First-principles data

With transition-state theory on r2SCAN+rVV10, we obtain for the reaction [C4H10O3P]H* + Hf(NMe2)4 → [C4H10O3P]Hf(NMe2)3* + HNMe2 (Hf(NMe2)4 = tetrakis(dimethylamido)hafnium) at a full inhibitor layer of butylphosphonic acid (bound by BuPO3H2 → PC4H10O3* + ½ H2; 5.4 per nm²) on bare tungsten(110) (1.48 nm² cell, gas at 10 Pa) (remark: not checked against measurements; from a constrained structure, not a true saddle; the final products' energy is unknown; with estimated vibrations) a log₁₀ of the net reaction rate per surface site (s⁻¹) at 150 °C, side reactions ignored of -56.3, a log₁₀ of the net reaction rate per surface site (s⁻¹) at 250 °C, side reactions ignored of -46.9 and a log₁₀ of the net reaction rate per surface site (s⁻¹) at 350 °C, side reactions ignored of -40.4.
With transition-state theory on optB88-vdW//r2SCAN+rVV10, we obtain for the reaction [C4H10O3P]* + HfI4 → I* + [C4H10O3P]HfI3* at a full inhibitor layer of butylphosphonic acid (bound by BuPO3H2 → PC4H10O3* + ½ H2; 5.7 per nm²), less one molecule per cell, on bare ruthenium(0001) (1.57 nm² cell, gas at 10 Pa) (remark: not checked against measurements; a chelated product may be lower; from a constrained structure, not a true saddle; includes a rearrangement of the surface; the reference layer relaxed to a lower form; the top may be a constrained point on the way into the layer; with estimated vibrations) a log₁₀ of the net reaction rate per surface site (s⁻¹) at 150 °C, side reactions ignored of -10.5, a log₁₀ of the net reaction rate per surface site (s⁻¹) at 250 °C, side reactions ignored of -8.6 and a log₁₀ of the net reaction rate per surface site (s⁻¹) at 350 °C, side reactions ignored of -7.4.
Calculations on the reaction InMe3 → InMe2* + Me* (InMe3 = trimethylindium) on bare TiN(100) surface (1.16 nm² cell, gas at 10 Pa) with transition-state theory on optB88-vdW//r2SCAN+rVV10 (remark: r2SCAN+rVV10 missed its lab check on sticking probabilities; a structure isn't fully relaxed; the product can fall back, so it assumes a further step that takes 1 s) yield a log₁₀ of the net reaction rate per surface site (s⁻¹) at 150 °C, side reactions ignored of -2.6, a log₁₀ of the net reaction rate per surface site (s⁻¹) at 250 °C, side reactions ignored of -4.5, a log₁₀ of the net reaction rate per surface site (s⁻¹) at 350 °C, side reactions ignored of -6.1 and a log₁₀ of the net reaction rate per surface site (s⁻¹) at 450 °C, side reactions ignored of -7.2.
Calculations on the reaction [C2F3O2]* + Ru(EtCp)2 → EtCp* + [C2F3O2]Ru(EtCp) (Ru(EtCp)2 = bis(ethylcyclopentadienyl)ruthenium) at a full inhibitor layer of CF3COOH (bound by CF3COOH + OH* → C2O2F3* + H2O; 3.4 per nm²) on amorphous SiO<sub>2</sub> with 4.1 OH/nm² (1.45 nm² cell, gas at 10 Pa) with transition-state theory on HSE06-D3(BJ)//r2SCAN+rVV10 (remark: not checked against measurements; crowded by its periodic images; from a constrained structure, not a true saddle; one patch of a glass that a learned potential made; the slab has a lower form; with estimated vibrations) yield a log₁₀ of the net reaction rate per surface site (s⁻¹) at 150 °C, side reactions ignored of -41.2, a log₁₀ of the net reaction rate per surface site (s⁻¹) at 250 °C, side reactions ignored of -34.0 and a log₁₀ of the net reaction rate per surface site (s⁻¹) at 350 °C, side reactions ignored of -29.0.
With transition-state theory on r2SCAN+rVV10, we obtain for the reaction Hf(NMe2)4 → HfC8H24N4(H)* (in which the surface's O-H bond parts, with what it took from the surface in brackets; Hf(NMe2)4 = tetrakis(dimethylamido)hafnium) at a full inhibitor layer of pivalic acid (bound by tBuCOOH + OH* → C5H9O2* + H2O; 3.3 per nm²), less one molecule per cell, on amorphous HfO2 with 6.7 OH per nm² (1.19 nm² cell, gas at 10 Pa) (remark: not checked against measurements; a product has no bond to the surface, and might desorb; an unconfirmed saddle; one patch of a glass that a learned potential made; the product can fall back, so it assumes a further step that takes 1 s; with estimated vibrations) a log₁₀ of the net reaction rate per surface site (s⁻¹) at 150 °C, side reactions ignored of -15.2, a log₁₀ of the net reaction rate per surface site (s⁻¹) at 250 °C, side reactions ignored of -16.3 and a log₁₀ of the net reaction rate per surface site (s⁻¹) at 350 °C, side reactions ignored of -17.0.
Calculations on the reaction C5H7O2* + H* → Hacac at a full inhibitor layer of acetylacetone (enol) (bound by Hacac + NH2* → C5H7O2* + NH3; 3.4 per nm²) on amorphous Si3N4 with 4.3 NH2 and 4.3 NH per nm² (1.16 nm² cell) with transition-state theory on r2SCAN+rVV10 (remark: this method missed its lab check on layers' densities and losses; a higher saddle may lie on the way; from a constrained structure, not a true saddle; its edge-sharing tetrahedra may be unusually reactive; one patch of a glass that a learned potential made; the loss may only thin the layer; the product isn't quite the equation's; the slab has a lower form; with estimated vibrations) yield a log₁₀ of the net reaction rate per surface site (s⁻¹) at 150 °C, side reactions ignored of -37.4, a log₁₀ of the net reaction rate per surface site (s⁻¹) at 250 °C, side reactions ignored of -27.7, a log₁₀ of the net reaction rate per surface site (s⁻¹) at 350 °C, side reactions ignored of -21.1 and a log₁₀ of the net reaction rate per surface site (s⁻¹) at 450 °C, side reactions ignored of -16.3.
With transition-state theory on rev-vdW-DF2//r2SCAN+rVV10, we obtain for the reaction MoCl5 → MoCl4* + Cl* at a full inhibitor layer of trimethoxy(propyl)silane (bound by Si(nPr)(OMe)3 → SiC6H15O3* + ½ H2; 1.8 per nm²) on bare Pt(111) (1.67 nm² cell, gas at 10 Pa) (remark: not checked against measurements; from a constrained structure, not a true saddle; its electronic state is in doubt; the adsorbed precursor is ionized, so this holds only at about one per cell; the inhibitors move aside, over an unknown barrier; the product can fall back, so it assumes a further step that takes 1 s; the rate leaves out the wait in a deeper state, so may be far too fast; the top may be a constrained point on the way into the layer; with estimated vibrations) a log₁₀ of the net reaction rate per surface site (s⁻¹) at 250 °C, side reactions ignored of 0.9, a log₁₀ of the net reaction rate per surface site (s⁻¹) at 400 °C, side reactions ignored of -2.3 and a log₁₀ of the net reaction rate per surface site (s⁻¹) at 550 °C, side reactions ignored of -4.4.
With transition-state theory on r2SCAN+rVV10, we obtain for the reaction [C4H12NSi]* + Mo(CO)6 → [C4H12NSi]Mo(CO)5* + CO at a full inhibitor layer of bis(dimethylamino)dimethylsilane (bound by SiMe2(NMe2)2 + H* → SiC4H12N* + C2H7N; 1.8 per nm²), less one molecule per cell, on amorphous Al<sub>2</sub>O<sub>3</sub> with 7.2 OH/nm² (1.11 nm² cell, gas at 10 Pa) (remark: not checked against measurements; one patch of a glass that a learned potential made; the slab has a lower form; with estimated vibrations) a log₁₀ of the net reaction rate per surface site (s⁻¹) at 150 °C, side reactions ignored of -11.0, a log₁₀ of the net reaction rate per surface site (s⁻¹) at 250 °C, side reactions ignored of -9.0 and a log₁₀ of the net reaction rate per surface site (s⁻¹) at 350 °C, side reactions ignored of -7.6.
With transition-state theory on rev-vdW-DF2//r2SCAN+rVV10, we obtain for the reaction SiMe3(OMe) → C4H11OSi* + H* (by C-H scission; SiMe3(OMe) = methoxytrimethylsilane) on bare Cu(111) (0.88 nm² cell, gas at 10 Pa) (remark: this method missed its lab check on sticking probabilities; assumes that the H is carried off) a log₁₀ of the net reaction rate per surface site (s⁻¹) at 150 °C, side reactions ignored of -9.9, a log₁₀ of the net reaction rate per surface site (s⁻¹) at 250 °C, side reactions ignored of -8.1, a log₁₀ of the net reaction rate per surface site (s⁻¹) at 350 °C, side reactions ignored of -6.9 and a log₁₀ of the net reaction rate per surface site (s⁻¹) at 450 °C, side reactions ignored of -6.0.
With transition-state theory on optB88-vdW//r2SCAN+rVV10, we obtain for the reaction C6H6N* + H2 → aniline + H* at a full inhibitor layer of aniline (bound by aniline + OH* → C6H6N* + H2O; 3.6 per nm²) on wurtzite-type CoO(0001) surface with a bridging OH coverage of 5.7 nm⁻² (model of the native oxide of Co) (1.40 nm² cell, gas at 10 Pa) (remark: r2SCAN+rVV10 missed its lab check on layers' densities and losses; includes a rearrangement of the surface; the reference surface relaxed to a lower form; the surface rearranged as it relaxed; this method nearly closes the oxide's gap) a log₁₀ of the net reaction rate per surface site (s⁻¹) at 150 °C, side reactions ignored of -3.2, a log₁₀ of the net reaction rate per surface site (s⁻¹) at 250 °C, side reactions ignored of -1.6, a log₁₀ of the net reaction rate per surface site (s⁻¹) at 350 °C, side reactions ignored of -0.9 and a log₁₀ of the net reaction rate per surface site (s⁻¹) at 450 °C, side reactions ignored of -0.4.
Calculations on the reaction [CH3S]* + MoO2Cl2 → Cl* + [CH3S]MoO2Cl at a full inhibitor layer of methanethiol (bound by MeSH → CH3S* + ½ H2; 7.8 per nm²) on bare molybdenum(110) (1.54 nm² cell, gas at 10 Pa) with transition-state theory on r2SCAN+rVV10 (remark: not checked against measurements; an unconfirmed saddle; the adsorbed precursor is ionized, so this holds only at about one per cell; with estimated vibrations) yield a log₁₀ of the net reaction rate per surface site (s⁻¹) at 250 °C, side reactions ignored of -9.4, a log₁₀ of the net reaction rate per surface site (s⁻¹) at 400 °C, side reactions ignored of -7.6 and a log₁₀ of the net reaction rate per surface site (s⁻¹) at 550 °C, side reactions ignored of -6.4.
With transition-state theory on optB88-vdW//r2SCAN+rVV10, we obtain for the reaction MoO2Cl2 → MoO2Cl* + Cl* at a full inhibitor layer of ethanol (bound by EtOH → C2H5O* + ½ H2; 5.4 per nm²), less one molecule per cell, on bare Co(0001) (1.47 nm² cell, gas at 10 Pa) (remark: not checked against measurements; a higher saddle may lie on the way; the product can fall back, so it assumes a further step that takes 1 s; the reference layer relaxed to a lower form; with estimated vibrations) a log₁₀ of the net reaction rate per surface site (s⁻¹) at 250 °C, side reactions ignored of -0.5, a log₁₀ of the net reaction rate per surface site (s⁻¹) at 400 °C, side reactions ignored of -0.4 and a log₁₀ of the net reaction rate per surface site (s⁻¹) at 550 °C, side reactions ignored of -1.7.
With transition-state theory on r2SCAN+rVV10, we obtain for the reaction pyridine → C5H5N* (in which its C bonds to the surface's O) on amorphous RuO<sub>2</sub> film on Ru(0001) bearing 3.8 OH/nm² (model of the native oxide on Ru) (1.57 nm² cell, gas at 10 Pa) (remark: this method missed its lab check on sticking probabilities; a higher saddle may lie on the way; includes a rearrangement of the surface; one patch of a glass that a learned potential made; the product can fall back, so it assumes a further step that takes 1 s; with estimated vibrations) a log₁₀ of the net reaction rate per surface site (s⁻¹) at 150 °C, side reactions ignored of -16.7, a log₁₀ of the net reaction rate per surface site (s⁻¹) at 250 °C, side reactions ignored of -13.6, a log₁₀ of the net reaction rate per surface site (s⁻¹) at 350 °C, side reactions ignored of -12.0 and a log₁₀ of the net reaction rate per surface site (s⁻¹) at 450 °C, side reactions ignored of -12.0.
Calculations on the reaction BuSH → SBu* + H* (by S-H scission; BuSH = butanethiol) on hexagonal La<sub>2</sub>O<sub>3</sub>(0001) surface with a hydroxyl density of 10.0 OH/nm² (1.20 nm² cell, gas at 10 Pa) with transition-state theory on rev-vdW-DF2//r2SCAN+rVV10 (remark: this method missed its lab check on sticking probabilities; includes a rearrangement of the surface; no saddle was found; the product can fall back, so it assumes a further step that takes 1 s; the slab has a lower form; the surface has many forms, and lower ones may exist; with estimated vibrations) yield a log₁₀ of the net reaction rate per surface site (s⁻¹) at 150 °C, side reactions ignored of -1.2, a log₁₀ of the net reaction rate per surface site (s⁻¹) at 250 °C, side reactions ignored of -3.5, a log₁₀ of the net reaction rate per surface site (s⁻¹) at 350 °C, side reactions ignored of -5.1 and a log₁₀ of the net reaction rate per surface site (s⁻¹) at 450 °C, side reactions ignored of -6.2.